Q: What does HSE give for the (10-11) surface of Sn2Se3 in R-3c (8.7 Å film) (remark: doubtful: this k-mesh is coarse for a metal)?
A: The electron work function is 5.26 eV.

Task: estimate the r²SCAN result for the (100) facet of NbMo2Al8 in C2/m (d_slab = 13.6 Å).
Answer: electron work function 3.85 eV

Task: estimate the HSEsol result for a (11-20)-cut slab of PtAg3 (around 8 Å thick, {110} surface in the parent cubic setting, substitutional Cu on the outermost Ag sites).
Answer: electron work function 4.51 eV

Task: estimate the WC result for the (10-10) surface of YNiIn in P-62m (19.1 Å film).
Answer: electron work function 2.82 eV

Task: estimate the HISS result for the (110) facet of ZrAg2In in Fm-3m (d_slab = 7.1 Å).
Answer: electron work function 4.45 eV

Q: What does HSE give for the (110) facet of quaternary Heusler CrFeCoGe in F-43m (d_slab = 4.0 Å) (remark: doubtful)?
A: The electron work function is 4.24 eV.

Task: estimate the LDA result for the (100) facet of Sc5AsSe5 in C2/m (d_slab = 11.4 Å).
Answer: electron work function 3.71 eV

Q: What does HSE give for the (10-10) surface of Sc2FeCo3 in P63/mmc (8.4 Å film) (remark: doubtful)?
A: The electron work function is 3.30 eV.

Q: What does HSE give for the (10-10) facet of Y3NiGa3Si2 in P-62m (d_slab = 11.8 Å)?
A: The electron work function is 3.09 eV.

Q: What does r²SCAN+SOC give for the (101) facet of Ag6Al in I4/mmm (d_slab = 8.7 Å)?
A: The electron work function is 4.15 eV.

Q: What does HSE give for the (010) surface of In3BiTe in P21/m (4.7 Å film) (remark: doubtful)?
A: The electron work function is 4.12 eV.

Task: estimate the r²SCAN result for the (10-10) surface of Ti2GaN in P63/mmc (5.2 Å film).
Answer: electron work function 4.34 eV

Task: estimate the r²SCAN result for the (10-10) facet of In2AlAs3 in P-3m1 (d_slab = 10.2 Å).
Answer: electron work function 4.50 eV

Task: estimate the GGA-PBEsol result for the (10-10) facet of BaPdGe2 in R-3m (d_slab = 12.4 Å).
Answer: electron work function 3.49 eV

Q: What does r²SCAN give for the (0001) facet of CaIn2Bi2 in P6_3/mmc (d_slab = 9.2 Å)?
A: The electron work function is 4.05 eV.

Q: What does r²SCAN give for a (100)-cut slab of BaCuGe3 (approximately 9 Å thick, indexed in the ordered unit cell, with Pt on the outermost Cu sites)?
A: The electron work function is 3.76 eV.